Computed values

- (11-20) Mg2Zn3S2Te3 surface [R3m], thickness t = 4.2 Å: DFT (PBEsol) electron affinity 3.12 eV
- TiMn2S6 [C2/m], two-dimensional crystal, 1-layer: hybrid DFT (HSE06) (remark: doubtful: this k-mesh is coarse for a metal) electron affinity 5.30 eV
- PbSnSe2, neutral Se-on-Pb antisite defect (Se_Pb) in a sheet, 36-atom supercell: HSEsol (remark: doubtful) electron affinity 4.90 eV
- (100) InGa4AsSb4 surface [Imm2], thickness t = 6.5 Å: HISS+SOC electron affinity 4.48 eV
- (010) KCNSe surface [P21/c], thickness t = 11.2 Å: hybrid DFT (HSE06) electron affinity 1.44 eV
- (010) Ag2TeS3 surface [Cc], thickness t = 17.0 Å: hybrid DFT (HSE06) electron affinity 3.31 eV
- (10-10) Ga3As2Sb surface [P31m], thickness t = 6.2 Å: HISS electron affinity 4.36 eV
- AlBiS2 [P2/c], (110) surface, 9.6 Å film: DFT (r2SCAN) electron affinity 4.61 eV